An In substitutional on Al (InAl) in AlTi4N3 MAX phase (12.5% In substitution) was studied in LC-ωPBE (remark: doubtful), where its calculated widest gap near the Fermi level equals 2.133 eV and its calculated gap between filled and empty levels equals 2.133 eV. Experimentally, undoped AlTi4N3 (P63/mmc) has a band gap of 0 eV (a metal, no gap).